Computed values

Compound & System & Functional & Remark & O 1s binding energy shift in the initial-state approximation, relative to the O mean in the pristine film [eV] & Change in the atom's initial-state O 1s binding energy on introducing the defect [eV] \\
\hline
amorphous In-Ga-Zn oxide (In:Ga:Zn = 3:2:1) & O atom (bonded to 2 In, 1 Ga and 1 Zn; 2.69 Å from the defect) at interstitial H (charge +1; as a hydroxyl; nearest metals Ga at 2.4 Å, In at 2.6 Å, In at 2.9 Å, In at 2.9 Å and In at 3.1 Å) & r2SCAN & not checked against measurements; a learned potential made the glass; includes a lasting rearrangement of the glass; without the cell's charged background, about 0.2 eV higher per unit of positive charge; with the core hole its sign may differ & 0.55 & 0.07 \\
a-In-Ga-O (cation ratio In:Ga = 3:1) & O atom (neighbours Ga at 1.98 Å (which has 4 O), In at 2.13 Å (5 O), In at 2.24 Å (6 O), In at 2.25 Å (6 O); 2.62 Å from the defect) at an O vacancy holding two H (charge 0; as two H on metals; the missing O was bonded to 2 In and 2 Ga; nearest metals Ga at 2.1 Å, In at 2.1 Å, Ga at 2.2 Å, In at 2.5 Å and Ga at 3.3 Å) & r2SCAN & not checked against measurements; a learned potential made the glass; with the core hole its sign may differ & 0.30 & 0.29 \\
amorphous mixed oxide of indium, gallium and zinc in the atomic proportions 2:1:1 & O atom (bonded to 1 In, 1 Ga and 1 Zn; to 2 In, 1 Ga and 1 Zn without the defect; 3.20 Å from the defect) at an O vacancy (charge 0; the missing O was bonded to 3 In and 1 Zn; nearest metals In at 1.8 Å, In at 2.0 Å, Zn at 2.1 Å, In at 2.6 Å and Ga at 3.3 Å) & r2SCAN & not checked against measurements; a learned potential made the glass; with the core hole its sign may differ & 0.03 & -0.20 \\
amorphous mixed oxide of indium, gallium and zinc in the atomic proportions 3:1:2 & O atom (bonded to 1 Ga and 2 Zn; 3.82 Å from the defect) at interstitial H (charge +1; as a hydroxyl; nearest metals Zn at 2.2 Å, Ga at 2.5 Å, Ga at 2.8 Å, Zn at 2.8 Å and In at 3.0 Å) & r2SCAN & not checked against measurements; a learned potential made the glass; without the cell's charged background, about 0.2 eV higher per unit of positive charge; with the core hole its sign may differ & -0.18 & -0.14 \\
a-In-Ga-O (cation ratio In:Ga = 1:5) & O atom (bonded to 3 Ga; 3.36 Å from the defect) at interstitial H (charge -1; as H on metal; nearest metals Ga at 1.7 Å, In at 2.0 Å, Ga at 3.1 Å, Ga at 3.2 Å and Ga at 3.2 Å) & r2SCAN & not checked against measurements; a learned potential made the glass; usually not the lowest form at this charge; includes a lasting rearrangement of the glass; without the cell's charged background, about 0.2 eV higher per unit of positive charge; with the core hole its sign may differ & -0.05 & -0.03 \\
amorphous InGaZnO4 & O atom (bonded to 1 In, 1 Ga and 1 Zn; 3.65 Å from the defect) at an O vacancy holding one H (charge +1; as H on metal; the missing O was bonded to 2 Ga and 2 Zn; nearest metals Zn at 1.7 Å, Ga at 1.7 Å, Ga at 2.3 Å, Zn at 2.6 Å and Zn at 3.6 Å) & r2SCAN & not checked against measurements; a learned potential made the glass; without the cell's charged background, about 0.2 eV higher per unit of positive charge; with the core hole its sign may differ & 0.00 & -0.09 \\
amorphous mixed oxide of indium, gallium and zinc in the atomic proportions 4:2:3 & O atom (bonded to 3 In; 3.94 Å from the defect) at interstitial H (charge +1; as a hydroxyl; nearest metals Zn at 2.3 Å, In at 2.6 Å, In at 2.6 Å, Zn at 2.6 Å and In at 3.0 Å) & r2SCAN & not checked against measurements; a learned potential made the glass; the structure isn't a minimum in HSE06; includes a lasting rearrangement of the glass; without the cell's charged background, about 0.2 eV higher per unit of positive charge; with the core hole its sign may differ & -0.31 & 0.14 \\
amorphous mixed oxide of indium, gallium and zinc in the atomic proportions 1:1:4 & O atom (bonded to 1 In, 1 Ga and 1 Zn; 2.79 Å from the defect) at an O vacancy holding one H (charge +1; as H on metal; the missing O was bonded to 1 Ga and 2 Zn; nearest metals Zn at 1.9 Å, Ga at 1.9 Å, Zn at 2.3 Å, Zn at 3.5 Å and In at 3.6 Å) & r2SCAN & not checked against measurements; a learned potential made the glass; without the cell's charged background, about 0.2 eV higher per unit of positive charge; with the core hole its sign may differ & -0.19 & 0.18 \\
a-In-Zn-O (cation ratio In:Zn = 2:1) & O atom (bonded to 1 In and 3 Zn; 3.55 Å from the defect) at interstitial H (charge +1; as a hydroxyl; nearest metals Zn at 2.4 Å, In at 2.7 Å, In at 2.7 Å, Zn at 2.8 Å and In at 2.9 Å) & r2SCAN & not checked against measurements; a learned potential made the glass; includes a lasting rearrangement of the glass; without the cell's charged background, about 0.2 eV higher per unit of positive charge; with the core hole its sign may differ & 0.20 & -0.04 \\
amorphous mixed oxide of indium, gallium and zinc in the atomic proportions 1:1:2 & O atom (bonded to 2 In and 1 Ga; 2.77 Å from the defect) at interstitial H (charge -1; as a hydroxyl; nearest metals Zn at 2.3 Å, In at 2.5 Å, In at 2.8 Å, Zn at 2.8 Å and Ga at 3.1 Å) & r2SCAN & not checked against measurements; a learned potential made the glass; it may ionize in a larger cell; metals trap two of the electrons, and in HSE06 such forms are almost never as stable as charge +1; includes a lasting rearrangement of the glass; without the cell's charged background, about 0.2 eV higher per unit of positive charge; with the core hole its sign may differ & -0.15 & 0.12 \\
amorphous mixed oxide of indium, gallium and zinc in the atomic proportions 1:3:2 & O atom (bonded to 1 In, 1 Ga and 1 Zn; 3.16 Å from the defect) at interstitial H (charge -1; as H on metal; nearest metals Ga at 1.6 Å, Ga at 2.5 Å, Zn at 2.8 Å, Zn at 2.9 Å and Zn at 3.4 Å) & r2SCAN & not checked against measurements; a learned potential made the glass; usually not the lowest form at this charge; includes a lasting rearrangement of the glass; without the cell's charged background, about 0.2 eV higher per unit of positive charge; with the core hole its sign may differ & -0.08 & 0.01 \\
Ga$_{2}$O$_{3}$ in the amorphous state & O atom (bonded to 3 Ga; 3.38 Å from the defect) at interstitial H (charge +1; as a hydroxyl; nearest metals Ga at 2.3 Å, Ga at 2.4 Å, Ga at 2.5 Å, Ga at 2.7 Å and Ga at 3.1 Å) & r2SCAN & not checked against measurements; a learned potential made the glass; without the cell's charged background, about 0.2 eV higher per unit of positive charge; with the core hole its sign may differ & -0.32 & 0.22 \\
amorphous mixed oxide of indium, gallium and zinc in the atomic proportions 2:2:1 & O atom (bonded to 1 In and 2 Ga; 3.24 Å from the defect) at interstitial H (charge -1; as a hydroxyl; nearest metals Ga at 2.6 Å, In at 2.6 Å, Ga at 2.6 Å, In at 2.7 Å and Ga at 3.1 Å) & r2SCAN & not checked against measurements; a learned potential made the glass; it may ionize in a larger cell; metals trap two of the electrons, and in HSE06 such forms are almost never as stable as charge +1; without the cell's charged background, about 0.2 eV higher per unit of positive charge; with the core hole its sign may differ & 0.63 & 0.10 \\
a-In-Zn-O (cation ratio In:Zn = 1:5) & O atom (bonded to 4 Zn; 3.90 Å from the defect) at an O vacancy holding two H (charge +2; as one H on metal and a hydroxyl; the missing O was bonded to 3 In; nearest metals In at 2.1 Å, In at 2.2 Å, In at 2.9 Å, Zn at 3.5 Å and In at 3.6 Å) & r2SCAN & not checked against measurements; a learned potential made the glass; without the cell's charged background, about 0.2 eV higher per unit of positive charge; with the core hole its sign may differ & 0.14 & 0.18 \\
amorphous mixed oxide of indium, gallium and zinc in the atomic proportions 2:1:3 & O atom (bonded to 1 In, 1 Ga and 1 Zn; 2.91 Å from the defect) at an O vacancy (charge 0; the missing O was bonded to 2 In, 1 Ga and 1 Zn; nearest metals In at 1.9 Å, In at 2.2 Å, Ga at 2.4 Å, Zn at 3.0 Å and Zn at 3.4 Å) & r2SCAN & not checked against measurements; a learned potential made the glass; includes a lasting rearrangement of the glass; with the core hole its sign may differ & 0.18 & 0.02 \\
amorphous mixed oxide of indium, gallium and zinc in the atomic proportions 1:3:6 & O atom (neighbours Zn at 1.93 Å (which has 4 O), Zn at 1.95 Å (4 O), Zn at 2.01 Å (5 O), In at 2.45 Å (4 O); 3.71 Å from the defect) at an O vacancy holding one H (charge -1; as H on metal; the missing O was bonded to 1 In, 1 Ga and 2 Zn; nearest metals Ga at 1.9 Å, Zn at 2.0 Å, Zn at 2.3 Å, In at 2.9 Å and Zn at 3.5 Å) & r2SCAN & not checked against measurements; a learned potential made the glass; it may ionize in a larger cell; metals trap two of the electrons, and in HSE06 such forms are almost never as stable as charge +1; without the cell's charged background, about 0.2 eV higher per unit of positive charge; with the core hole its sign may differ & -0.35 & -0.82 \\
amorphous In-Ga-Zn oxide (In:Ga:Zn = 2:3:1) & O atom (bonded to 2 In and 1 Ga; 2.25 Å from the defect) at an O vacancy holding two H (charge +2; as one H on metal and a hydroxyl; the missing O was bonded to 2 In, 1 Ga and 1 Zn; nearest metals Ga at 1.8 Å, In at 2.2 Å, Zn at 2.5 Å, In at 2.5 Å and In at 3.6 Å) & r2SCAN & not checked against measurements; a learned potential made the glass; without the cell's charged background, about 0.2 eV higher per unit of positive charge; with the core hole its sign may differ & 0.18 & 0.46 \\
amorphous mixed oxide of indium, gallium and zinc in the atomic proportions 5:1:6 & O atom (bonded to 2 In, 1 Ga and 1 Zn; 2.99 Å from the defect) at interstitial H (charge -1; as H on metal; nearest metals Zn at 1.7 Å, Zn at 1.7 Å, Ga at 2.8 Å, Zn at 3.0 Å and In at 3.1 Å) & r2SCAN & not checked against measurements; a learned potential made the glass; usually not the lowest form at this charge; without the cell's charged background, about 0.2 eV higher per unit of positive charge; with the core hole its sign may differ & 0.21 & 0.07 \\
a-In-Ga-O (cation ratio In:Ga = 1:2) & O atom (bonded to 1 In and 2 Ga; 3.92 Å from the defect) at an O vacancy (charge +2; the missing O was bonded to 4 In; nearest metals In at 2.0 Å, In at 2.2 Å, In at 2.5 Å, Ga at 3.2 Å and In at 3.5 Å) & r2SCAN & not checked against measurements; a learned potential made the glass; includes a lasting rearrangement of the glass; without the cell's charged background, about 0.2 eV higher per unit of positive charge; with the core hole its sign may differ & 0.40 & -0.09 \\
amorphous Ga-Zn oxide (Ga:Zn = 2:1) & O atom (bonded to 2 Ga and 2 Zn; 3.19 Å from the defect) at an O vacancy (charge +2; the missing O was bonded to 1 Ga and 2 Zn; nearest metals Ga at 1.9 Å, Zn at 2.9 Å, Ga at 2.9 Å, Zn at 3.0 Å and Zn at 3.1 Å) & r2SCAN & not checked against measurements; a learned potential made the glass; without the cell's charged background, about 0.2 eV higher per unit of positive charge; with the core hole its sign may differ & 0.57 & -0.35 \\
amorphous mixed oxide of indium, gallium and zinc in the atomic proportions 2:1:2 & O atom (bonded to 1 In, 1 Ga and 1 Zn; 3.11 Å from the defect) at an O vacancy holding two H (charge 0; as two H on metals; the missing O was bonded to 2 In, 1 Ga and 1 Zn; nearest metals Zn at 1.9 Å, In at 2.2 Å, Ga at 2.3 Å, In at 2.6 Å and Zn at 3.1 Å) & r2SCAN & not checked against measurements; a learned potential made the glass; includes a lasting rearrangement of the glass; with the core hole its sign may differ & -0.09 & 0.25 \\
a-In-Zn-O (cation ratio In:Zn = 1:2) & O atom (bonded to 2 In and 2 Zn; 3.47 Å from the defect) at interstitial H (charge -1; as H on metal; nearest metals In at 1.9 Å, In at 1.9 Å, In at 3.1 Å, Zn at 3.1 Å and Zn at 3.2 Å) & r2SCAN & not checked against measurements; a learned potential made the glass; usually not the lowest form at this charge; without the cell's charged background, about 0.2 eV higher per unit of positive charge; with the core hole its sign may differ & 0.27 & 0.13 \\
a-In-Zn-O (cation ratio In:Zn = 1:1) & O atom (neighbours Zn at 1.95 Å (which has 3 O), In at 2.06 Å (4 O), In at 2.12 Å (5 O); 2.58 Å from the defect) at interstitial H (charge -1; as H on metal; nearest metals Zn at 1.6 Å, In at 2.1 Å, In at 2.3 Å, Zn at 2.6 Å and Zn at 3.1 Å) & r2SCAN & not checked against measurements; a learned potential made the glass; usually not the lowest form at this charge; includes a lasting rearrangement of the glass; without the cell's charged background, about 0.2 eV higher per unit of positive charge; with the core hole its sign may differ & -0.40 & -0.48 \\